First-principles data

Q: What does RPBE give for a single Zr adatom at an A step (with a square microfacet) of Ni(111)?
A: The shortest distance to an Ni atom at the bottom of the step is 2.47 Å, the Bader partial charge at the base of the step is 1.26 e and the absolute Hirshfeld spin moment at the foot of the step is 0.29 μ_B.